{"formula": "LiBSe2", "sg": "I-42d", "xc": "DSH", "calculated energy band gap [eV]": 3.25}
{"formula": "KO (dipotassium peroxide)", "sg": "Cmce, #64", "xc": "HSE06+BSE", "binding energy Eb of the lowest-energy direct exciton [eV]": 2.997}
{"formula": "CaF2-type platinum dialuminide", "xc": "GGA-PBEsol", "electronic density of states near the Fermi level (within about 0.4 eV) [states/eV per atom]": 0.393, "Voigt–Reuss–Hill shear modulus [GPa]": 41.98, "VRH-averaged elastic modulus E [GPa]": 114.5, "elastic stiffness coefficient c11 [GPa]": 186.9, "elastic stiffness coefficient c12 [GPa]": 116.1, "elastic stiffness coefficient c44 [GPa]": 47.03}
{"formula": "GeSSe", "sg": "C2/m, #12", "xc": "r²SCAN+D3(BJ)", "cell volume per atom [Å^3/atom]": 27.5}
{"formula": "GeS2 (germanium(IV) sulfide)", "sg": "I-42d, #122", "xc": "GGA-PBEsol", "elastic stiffness coefficient c44 [GPa]": 25.65, "νH": 0.231, "longitudinal acoustic velocity (polycrystalline average) [km s⁻¹]": 3.541, "S-wave velocity of the polycrystalline material [km s⁻¹]": 2.096, "elastic Debye temperature θD [K]": 241.8, "experimental value": "GeS2 (amorphous): Debye temperature = 170 K (low-temperature limit)"}
{"formula": "B2AsP", "sg": "Pmc21, #26", "xc": "r2SCAN meta-GGA", "me* [m_0]": 0.29}
{"formula": "CaSrO2", "sg": "P-3m1, #164", "case": "3/3 superlattice", "xc": "r2SCAN meta-GGA", "elastic Debye temperature θD [K]": 528.4}
{"formula": "Cu2RbCsSSe", "sg": "Amm2, #38", "case": "1/1 superlattice", "xc": "HSE06 hybrid DFT", "formation energy [eV per atom]": -0.87}
{"formula": "PdPbSe", "sg": "Pca21", "xc": "MACE-MPA-0 (machine-learned potential)", "bulk elastic modulus [GPa]": 59}
{"formula": "GaSc2S", "sg": "P63/mmc, #194", "xc": "PBEsol+SOC", "electronic density of states near the Fermi level (within about 0.4 eV) [states/eV per atom]": 0.545}
{"formula": "Ni5Ti", "sg": "Cmmm, #65", "xc": "EAM (force field)", "cell volume per atom [Å^3/atom]": 11.7}
{"formula": "Ir4CoFeMo2", "sg": "Pmmm, #47", "case": "2/2 superlattice", "xc": "optPBE-vdW", "cell volume per atom [Å^3/atom]": 13.9}
{"formula": "HfCrCu6", "sg": "P4/mmm", "case": "1 + 1 superlattice", "xc": "DFT-LDA", "calculated energy band gap [eV]": 0.00}
{"formula": "AlTi2O", "sg": "P63/mmc, #194", "xc": "DFT-LDA", "remark": "doubtful: it includes the strain energy of another functional's geometry", "formation energy [eV per atom]": -1.72}
{"formula": "VB (vanadium monoboride)", "sg": "Pnma, #62", "xc": "PBEsol+DMFT", "largest paramagnetic-state d-shell local moment at long times [Bohr magnetons]": 0.078, "largest instantaneous d-shell magnetic moment [Bohr magnetons]": 1.764, "quasiparticle mass enhancement": 1.180}
{"formula": "MgGeSbAs", "sg": "I212121, #24", "case": "1/1 superlattice", "xc": "SG4", "remark": "doubtful: the gap is so narrow that the bands may be inverted", "hole effective mass (harmonic mean over directions) [m_0]": 0.070}
{"formula": "TaS2", "case": "sheet, two layers, turned 180°, S over Ta", "xc": "DFT-LDA", "electronic density of states near the Fermi level (within about 0.2 eV) [states/eV per atom]": 0.790}
{"formula": "TiCoNiAl2", "sg": "Pc", "case": "2 + 2 superlattice", "xc": "EAM (force field)", "remark": "doubtful: it relaxed to a cell whose proportions differ from the given one's by over 8%", "cell volume per atom [Å^3/atom]": 14.7}
{"formula": "AuSrP", "sg": "I-4m2, #119", "xc": "r²SCAN+SOC", "electronic density of states near the Fermi level (within about 0.4 eV) [states/eV per atom]": 0.184}
{"formula": "Au2PdCuPt2Ti2", "sg": "P-4m2, #115", "case": "1/1 superlattice", "xc": "LAK", "remark": "doubtful: it includes the strain energy of another functional's geometry", "formation energy [eV per atom]": -0.49}
{"formula": "ZnHg5S2Te4", "sg": "P3m1, #156", "xc": "HSE06 hybrid DFT", "calculated energy band gap [eV]": 0.00}
{"formula": "CuCaBaLiO4", "sg": "Pmm2, #25", "case": "2/2 superlattice", "xc": "BEEF-vdW", "hole effective mass (harmonic mean over directions) [m_0]": 1.150}
{"formula": "BiSbTe2Se2", "sg": "Cm, #8", "case": "1/1 superlattice", "xc": "MVS", "me* [m_0]": 0.24}
{"formula": "GePbC", "sg": "I41md, #109", "xc": "AM05", "remark": "doubtful: the cell's symmetry or starting geometry may have kept it from a lower structure", "electronic density of states near the Fermi level (within about 0.4 eV) [states/eV per atom]": 0.444}
{"formula": "HgNd", "sg": "Pm-3m, #221", "xc": "r²SCAN+SOC", "remark": "doubtful: differences from other cells or methods may come from unequal k-meshes, smearings or other settings", "magnetic moment [μB per atom]": 1.86}
{"formula": "AgGaS2", "sg": "P3m1", "xc": "RPA@r²SCAN", "formation energy [eV per atom]": -0.57, "experimental value": "AgGaS2 (I-42d): formation enthalpy = -302.8 kJ/mol (298 K, EMF)"}
{"formula": "SrBaCs2Sb2", "sg": "Pccm, #49", "case": "1/1 superlattice", "xc": "mBEEF", "hole effective mass (harmonic mean over directions) [m_0]": 1.158}
{"formula": "Ru2BC", "sg": "P-6m2, #187", "case": "1/1 superlattice", "xc": "MACE-MPA-0 (machine-learned potential)", "formation energy [eV per atom]": 0.09}
{"formula": "AgSbTe", "sg": "Pnma, #62", "xc": "r2SCAN meta-GGA", "cell volume per atom [Å^3/atom]": 33.3}
{"formula": "LiYCu2P2", "sg": "P-3m1", "xc": "HSEsol", "electronic density of states near the Fermi level (within about 0.4 eV) [states/eV per atom]": 0.045}
{"formula": "Pb3Sn3SeSTe4", "sg": "P1, #1", "case": "2/2 superlattice", "xc": "r2SCAN meta-GGA", "remark": "doubtful: the gap is so narrow that the bands may be inverted", "hole effective mass (harmonic mean over directions) [m_0]": 0.100}
{"formula": "Al2ZnV", "sg": "I-4m2, #119", "xc": "r2SCAN meta-GGA", "cell volume per atom [Å^3/atom]": 14.2}